Computed values

| Formula | Case | Functional | Remark | Ground-state QTAIM charge of Si [e] | Final-state Bader charge of Si, including the core-hole charge [e] |
|---|---|---|---|---|---|
| Si(100)-(2×1):Cl with Cl–Si–Si–Cl dimers | surface Si atom (bonded to 3 Si, and to C of the adsorbate; 1.9 Å below the adsorbate-free surface's top heavy atom) beside reacted AlMeCl2 (split into AlCl3 (with Cl from the slab, with no bond to the surface) and CH3 (on Si)), coverage = 0.85/nm2 | r2SCAN on r2SCAN+rVV10 geometries | other products may be lower | 0.77 | -0.66 |